DFT results

In2Al2N3P [P3m1] | DFT (LDA) | DOS within ~0.2 eV of EF: 0.222 states/eV per atom
Nb2Fe [P-3m1], lattice fixed to that of Nb2Ru | DFT-HSE06 | calculated Eg: 0.0 eV
GaAl3N3P [Cm] | DFT-r2SCAN (remark: without LO-TO splitting) | top zone-centre optical mode: 662 1/cm
ordered CsBa0.75Sr0.25As0.5Sb0.5 [Fmm2] | DFT-r2SCAN | electron effective mass m*: 0.28 m0
Sn2PbGeSe2Te2 [Pm] | rVV10 | calculated Eg: 0.4 eV
TiVCo2Sb2 [P-4m2] | DFT-r2SCAN | lowest optical-branch frequency at the BZ center (negative for an imaginary mode): 94.01 1/cm
In2SnS [I-42d], +1.5% biaxial strain parallel to (001) | DFT-HSE06 | energy relative to the unstrained structure: 2.815 meV atom⁻¹ | average in-plane stress (σxx + σyy)/2 (tensile > 0): 0.899 GPa
NbIrSn [F-43m] | PET-OMAD-S (machine-learned potential) | formation energy from the elements: -0.5 eV/atom
RuPt3Ni2 [P3m1] | DFT-PBEsol | vt (polycrystal): 2.180 km s⁻¹ | elastic Debye temperature θD: 307.3 K
BaPbBO3Br [P3], -1.2% biaxial strain parallel to (0001) | DFT-PBEsol | εs: 10
H2I3 [Fdd2] | DFT (LDA) | volume: 28 Å³ per atom
Ga3P2Sb [Cm] | DFT-PBEsol | volume: 23 Å³ per atom
V2Ga [I4/mmm] | DFT-r2SCAN | volume: 14 Å³ per atom
Ag4HClBr2 [P2/m] | DFT-r2SCAN | calculated Eg: 0.4 eV
Ta4ZrRh [P4/mmm] | DFT-PBEsol (remark: doubtful) | (ρλ)_c: 11.72 10⁻¹⁶ Ω m²
TiWCAs [P63mc] | DFT-PBEsol (remark: without LO-TO splitting) | top zone-centre optical mode: 662 1/cm